Simulation summary

Crystal & Symmetry & Case & Theory & Remark & Volume per atom [Å³/atom] \\
\hline
O & P42/mnm & at 8 GPa & r2SCAN+D3(BJ) & - & 11.5 \\
Mn$_2$PtPdNi$_4$ & Pmm2 & - & DFT-r2SCAN & - & 12.5 \\
CoPd & Pm-3m & - & mBEEF & doubtful: the run may have ended in a false, metastable or unconverged electronic or spin state & 13.1 \\
CrMoPAs$_3$ & Cm & - & PET-OMat-S (machine-learned potential) & - & 15.6 \\
SrRu$_2$O$_6$ & P-31m & - & vdW-DF-cx & - & 13.6 \\
Cu$_6$SnTeS$_8$ & F-43m & - & DFT-PBEsol & - & 18.7 \\
V$_6$MnCo & Cmmm & - & DFT-r2SCAN & - & 12.2 \\
CNb$_2$ & P-3m1 & - & DFT-PBEsol & - & 13.8 \\
Ag2Sb2MnS6 & C2/m & - & MACE-MPA-0 (machine-learned potential) & - & 21.8 \\
hexagonal Ti$_3$Sn & - & (0001) biaxial strain, ε = -2% & PET-OMAD-S (machine-learned potential) & - & 16.8 \\
Mo$_2$Al$_3$ & I4/mmm & (001) biaxial strain, ε = -1.2% & DFT-HSE06 & - & 15.0 \\
Fe$_5$Pb & P-3m1 & NM calculation & DFT-PBEsol & - & 12.4 \\